Within GGA-PBEsol, the (211) surface of Zr4TaAl3 in I4/mcm is found to have a surface energy of 2.04 J m-2. Within r2SCAN meta-GGA, the (001) surface of Cu3VTe2Se2 in Cmm2 is found to have a surface energy of 0.46 J m-2. The (110) face of Ca$_{3}$AuSn$_{3}$ in Imm2 was studied in r2SCAN meta-GGA, where its surface energy equals 0.60 J m-2. The (011) face of Y$_{6}$Cu$_{2}$Ag in Immm was studied in r2SCAN+rVV10, where its surface energy equals 1.26 J m-2.